Computed values

C₁₄H₁₃NO₄ in Pc, monoclinic; r²SCAN+rVV10; energy spacing of the two uppermost valence bands: 0.03 eV
LiBaBiCl₆ in P312, trigonal; r²SCAN+rVV10; energy spacing of the two uppermost valence bands: 0.55 eV
K₂CuBr₂Cl in Cmcm, orthorhombic; r²SCAN+rVV10; energy spacing of the two uppermost valence bands: 0.00 eV
NdAsO4 in I41/a; DFT (r2SCAN); energy spacing of the two uppermost valence bands: 0.00 eV
(NH₄)₂TiF₆ (ammonium hexafluorotitanate) in P3̄m1, trigonal; r²SCAN+rVV10; energy spacing of the two uppermost valence bands: 0.00 eV
LiAcUO5 in C2/c; DFT (r2SCAN); energy spacing of the two uppermost valence bands: 0.23 eV
Bi₂Ge₂S₅ in P3̄m1, trigonal; r²SCAN+rVV10; energy spacing of the two uppermost valence bands: 0.51 eV
Ba(N₃)₂ (barium azide) in P2₁/m, monoclinic; DFT (r2SCAN); energy spacing of the two uppermost valence bands: 0.03 eV
YZn₃As₃ in P6₃/mmc, hexagonal; DFT (r2SCAN); energy spacing of the two uppermost valence bands: 0.00 eV
Ra₂SrSe₃ in P3̄m1, trigonal; r²SCAN+rVV10; energy spacing of the two uppermost valence bands: 0.00 eV
metamunirite (sodium metavanadate); DFT (r2SCAN); energy spacing of the two uppermost valence bands: 0.00 eV
K₄BaP₂S₈ in Ibam, orthorhombic; r²SCAN+rVV10; energy spacing of the two uppermost valence bands: 0.00 eV
RhPTe in P213; DFT (r2SCAN); energy spacing of the two uppermost valence bands: 0.35 eV
Hg₃GeO₂F₆ in P3̄m1, trigonal; r²SCAN+rVV10; energy spacing of the two uppermost valence bands: 0.09 eV
PtIn₆Ga₂O₈ in Fm3̄m, cubic; DFT (r2SCAN); energy spacing of the two uppermost valence bands: 0.00 eV
CaSc₂Te₄ in P2/m, monoclinic; r²SCAN+rVV10; energy spacing of the two uppermost valence bands: 0.00 eV